[rev-vdW-DF2] the reaction AlH3(N(CH3)3)* → AlH3* + N(CH3)3* on Al/Ni-terminated NiAl(110) precovered with 22.4 Ni per nm², 0.94 nm² cell (remark: this method missed its lab check on clean surfaces' barriers; the barrier may be far too high, as the path may not begin at the reactant's lowest pose; only an estimate, as no saddle converged): transition-state energy relative to the gas-phase reactant = -2.08 eV
[rev-vdW-DF2] the reaction O2* → 2 O* on Ir(111) precovered with 1.9 acac per nm², 1.61 nm² cell, acac: acetylacetonate (remark: this method missed its lab check on clean surfaces' barriers; the barrier may be too high, as the path starts above the reactants' lowest state; any barrier to entering the layer is left out): transition-state energy relative to the gas-phase reactant = -1.55 eV